Simulation summary

MnB2GeO6 [R-3], neutral Mn vacancy, 40-atom cell by r2SCAN+rVV10 -> net spin moment of the cell 13 μB, largest spin moment on one atom 3.920 μB
CdAs2 [I4122], point defect Hf_Cd, 1 in 8 by LDA (remark: doubtful) -> net spin moment of the cell 0.112 μB, largest spin moment on one atom 0.036 μB
KAgO2 [Pmmm], neutral point defect V_Ag, 32-atom cell by r2SCAN+D3(BJ)-ATM -> net spin moment of the cell 3 μB, largest spin moment on one atom 0.680 μB
Rb5RhSeO2 [P4/mmm], neutral point defect V_Rb (13-fold site), 36-atom cell by LDA -> net spin moment of the cell 7 μB, largest spin moment on one atom 1.202 μB
ordered In0.5Ga0.5Se0.875Te0.125 [P1], neutral point defect Te_In (site 4 of 4), 32-atom cell by r2SCAN+D3(BJ) -> net spin moment of the cell 1 μB, largest spin moment on one atom 0.335 μB
NbOCl2Br [C2], neutral point defect V_Nb, 30-atom cell by rVV10 -> net spin moment of the cell 1 μB, largest spin moment on one atom 0.476 μB
TeO3 [R-3c], Si substituting for Te, 1 in 8 by PBEsol -> net spin moment of the cell 1.999 μB, largest spin moment on one atom 0.259 μB
SnZnSe2 [Pmmn], neutral point defect O_i, 32-atom cell by rMS-RPBEl (remark: doubtful) -> net spin moment of the cell 0.444 μB, largest spin moment on one atom 0.038 μB
Sr2SnO4 [P42/ncm], point defect Cr_Sn, 1 in 4 by r²SCAN -> net spin moment of the cell 2 μB, largest spin moment on one atom 1.768 μB
BaTiV2O8 [P-3m1], point defect Br_O (1-fold site), 1 in 24 by PBEsol (remark: doubtful: the cell isn't fully relaxed) -> net spin moment of the cell 0.757 μB, largest spin moment on one atom 0.200 μB
Bi2Al4O9 [Pbam], P substituting for O (site 2 of 4), 1 in 18 by r2SCAN+D3(BJ) -> net spin moment of the cell 1 μB, largest spin moment on one atom 0.444 μB
SiN2 [Pa-3], Cd substituting for Si, 6.25% Cd by r²SCAN -> net spin moment of the cell 2 μB, largest spin moment on one atom 0.245 μB
KNaS [P4/nmm], neutral point defect V_K, 24-atom cell by LDA -> net spin moment of the cell 1 μB, largest spin moment on one atom 0.124 μB
Ba2VO4 [P21/c], point defect Se_O (site 3 of 4), 1 in 16 by BEEF-vdW -> net spin moment of the cell 4 μB, largest spin moment on one atom 0.911 μB
ZnMn2SnO6 [R3], point defect Se_O (3-fold site), 1 in 24 by SCAN+rVV10 -> net spin moment of the cell 32 μB, largest spin moment on one atom 3.995 μB
PbCd2ZnSe4 [Cm], point defect Li_Zn, 1 in 4 by r²SCAN (remark: doubtful) -> net spin moment of the cell 0.304 μB, largest spin moment on one atom 0.037 μB
CrPt6In [P4/mmm], Cu substituting for Cr, 1 in 4 by r²SCAN (remark: doubtful) -> net spin moment of the cell 8.246 μB
D0c Pt3Al, point defect Ni_Al, 25% Ni by r²SCAN (remark: doubtful) -> net spin moment of the cell 2.004 μB
beta-NaFeO2-type MgSiN2, point defect Rh_Mg, 1 in 8 by TASK -> net spin moment of the cell 0.999 μB, largest spin moment on one atom 0.701 μB
LaNiO3 [Imma], point defect Zn_Ni, 1 in 8 by r²SCAN (remark: doubtful: two programs disagree under PBEsol) -> net spin moment of the cell 6 μB
Ni6InSn [P4/mmm], neutral In vacancy, 32-atom cell by PBEsol (remark: doubtful) -> net spin moment of the cell 5.3 μB
rock salt MgO, point defect Nb_Mg, 6.25% Nb by r²SCAN -> net spin moment of the cell 3 μB, largest spin moment on one atom 1.690 μB
ordered BaSe0.25Te0.75 [Cmmm], point defect P_Se, 1 in 4 by r²SCAN -> net spin moment of the cell 1 μB
antifluorite Na2Se [Fm-3m], P substituting for Se, 1 in 8 by LDA -> net spin moment of the cell 1 μB, largest spin moment on one atom 0.256 μB